{"compound": "rhombohedral Hf3Mo3Sn2", "space_group": "R32", "system": "+1.2% (11-20) biaxial strain", "method": "PBEsol", "electronic DOS in a window of about ±0.2 eV centered on the Fermi energy [states/eV per atom]": 1.013, "strain-induced change in total energy [meV atom⁻¹]": 3.286, "direction-averaged in-plane stress σip (positive for tension) [GPa]": 2.336}
{"compound": "purple gold (AuAl2)", "method": "revPBE", "electronic DOS in a window of about ±0.2 eV centered on the Fermi energy [states/eV per atom]": 0.303, "average Fermi velocity [10⁵ m/s]": 10.89}
{"compound": "tetragonal AlCd4Sr5", "space_group": "P4/mmm", "method": "PBE+rVV10L", "electronic DOS in a window of about ±0.2 eV centered on the Fermi energy [states/eV per atom]": 0.691}
{"compound": "tetragonal Co2HfSi2", "space_group": "I4/mmm", "system": "+1.6% (001) biaxial strain", "method": "PBE", "electronic DOS in a window of about ±0.2 eV centered on the Fermi energy [states/eV per atom]": 0.614, "strain-induced change in total energy [meV atom⁻¹]": 6.865, "direction-averaged in-plane stress σip (positive for tension) [GPa]": 4.666}